Calculated properties

Q: What does HSE give for Sr3PbCu2O6 (space group C2) (remark: doubtful)?
A: The net magnetization is 0.00 Bohr magnetons per atom.

Task: estimate the r²SCAN result for V2AgO6(100) surface (space group P-1) (t_film = 13.8 Å).
Answer: net magnetization 0.11 Bohr magnetons per atom